Calculated properties

The recoil ejection of SiF2(NH2)(NH3) from the surface of HF-modified (6.9 nm⁻²) reconstructed a-Si3N4 surface with NH2 and NH (kick along the outward normal to the group fragment of 1 Si, 2 F, 2 N and 5 H as a whole, which has 1 Si-N bond to the surface and whose Si lies 1.24 Å below the highest atom, 1.16 nm² cell at 0 K) was studied in PBEsol on r2SCAN geometries (remark: not checked against measurements; a learned potential made the glass), where its frozen-atom removal energy (to take neutral fragment of 1 Si, 2 F, 2 N and 5 H far away with every atom frozen) equals 5.95 eV. Within PBEsol on r2SCAN geometries, the recoil ejection of HfS from the surface of initially bare monoclinic HfO2(-111), then modified (O replaced by S: 3.1 per nm²) (kick along the outward normal to the group HfS as a whole with ligands that it shared with its neighbours, which has 4 Hf-O, 1 Hf-S and 1 S-Hf bonds to the surface and whose Hf lies 1.48 Å below the highest atom, 1.31 nm² cell at 0 K) (remark: not checked against measurements) is found to have an unrelaxed removal energy of neutral HfS (all atoms fixed) of 17.24 eV. Within RPBE on r2SCAN geometries, the recoil ejection of MoF from the surface of (110) surface of molybdenum, initially bare, with 7.2 fluorine atoms added per square nanometer (MoF kicked as a unit along the outward surface normal, shared ligands included, bound by 10 Mo-Mo, 1 Mo-F and 2 F-Mo bonds, Mo 1.40 Å below the topmost atom, 0.84 nm² supercell, T = 0 K) (remark: the same calculation in r2SCAN missed its lab check on differences between elements' cohesive energies) is found to have an unrelaxed removal energy of neutral MoF (all atoms fixed) of 7.61 eV. Within HSE06 on r2SCAN geometries, the recoil ejection of Al(NH2) from the surface of AlN(10-10) slab whose top Al atoms each carry one NH2 and whose top N atoms each carry one H (center-of-mass impulse on Al(NH2) along the outward normal, with its Al atom 2.49 Å below the highest atom and 3 Al-N bonds to the substrate, cell area 0.93 nm², T = 0 K) (remark: not checked against measurements) is found to have an unrelaxed removal energy of neutral Al(NH2) (all atoms fixed) of 9.59 eV. The recoil ejection of W from the surface of clean (100) surface of tungsten (impulse to the outermost W atom at 25° from the outward normal along a random open azimuth, 9 W–W bonds to the surface, 0.80 nm² surface cell at 0 K) was studied in PBEsol on r2SCAN geometries (remark: the same calculation in r2SCAN missed its lab check on differences between elements' cohesive energies; the free atom's calculated spin isn't the real one's), where its energy required to fully detach neutral W without re-optimisation of any atomic positions equals 9.19 eV. The recoil ejection of F from the surface of amorphous InGaZnO4 slab, bare before 3.4 HF per nm² were added (F recoil perpendicular to and away from the surface, site 0.90 Å below the outermost atom, 1 F–In surface bond, cell area 1.16 nm², 0 K) was studied in r2SCAN+rVV10 on r2SCAN geometries (remark: not checked against measurements; a learned potential made the glass), where its energy required to fully detach neutral F without re-optimisation of any atomic positions equals 5.33 eV. The recoil ejection of Si from the surface of bare C54-TiSi2(001) (kick along the outward normal to the Si atom, which has 4 Si-Ti and 3 Si-Si bonds to the surface and is outermost, 1.57 nm² cell at 0 K) was studied in RPBE on r2SCAN geometries (remark: not checked against measurements), where its energy required to fully detach neutral Si without re-optimisation of any atomic positions equals 4.98 eV. The recoil ejection of Si(OH)2 from the surface of a-SiO2 with 2.1 OSi(CH3)3 and 2.1 OH per nm² (center-of-mass impulse on Si(OH)2 along the outward normal, with its Si atom 4.83 Å below the highest atom and 2 Si-O bonds to the substrate, cell area 1.45 nm², T = 0 K) was studied in PBEsol on r2SCAN geometries (remark: not checked against measurements; a learned potential made the glass), where its unrelaxed removal energy of neutral Si(OH)2 (all atoms fixed) equals 10.69 eV. The recoil ejection of AlO from the surface of (110) surface of aluminum, initially bare, with 4.4 oxygen atoms added per square nanometer (AlO kicked as a unit along the outward surface normal, shared ligands included, bound by 1 Al-Al, 3 Al-O and 1 O-Al bonds, Al 0.94 Å below the topmost atom, 0.90 nm² supercell, T = 0 K) was studied in RPBE on r2SCAN geometries (remark: the same calculation in r2SCAN missed its lab check on differences between elements' cohesive energies), where its unrelaxed removal energy of neutral AlO (all atoms fixed) equals 8.58 eV. The recoil ejection of SiHF from the surface of H-terminated Si0.5Ge0.5(100)-(2×1) (one H per dimer atom) after addition of 3.3 HF per nm² (center-of-mass impulse on SiHF along the outward normal, with its Si atom 3.13 Å below the highest atom and 2 Si-Ge bonds to the substrate, cell area 1.22 nm², T = 0 K) was studied in RPBE on r2SCAN geometries (remark: not checked against measurements), where its unrelaxed removal energy of neutral SiHF (all atoms fixed) equals 3.25 eV.